As measured, In0.5Al0.5N (alloy, wurtzite, P63mc) has an optical gap of 2.56 eV (film, sputtered on sapphire, degenerate n-type 10^20-10^21 cm-3, Burstein-Moss shifted). When ordered In₀.₅Al₀.₅N (R3̄m, No. 166) ((112̄0) plane strained biaxially by +0.8%) is calculated with DSH, the theoretical lowest direct band-gap energy E_dir is 3.412 eV.
We ran HSE06+D3(BJ) on As1 Bi3 Te6 (R3m, No. 160) and found that its theoretical lowest direct band-gap energy E_dir is 0.606 eV.
We ran HISS on Cd1 Hg2 Te3 (I4̄m2, No. 119) and found that its theoretical lowest direct band-gap energy E_dir is 0.670 eV.
We ran LDA on Sr2ScBiO6 (R-3) and found that its theoretical lowest direct band-gap energy E_dir is 2.201 eV.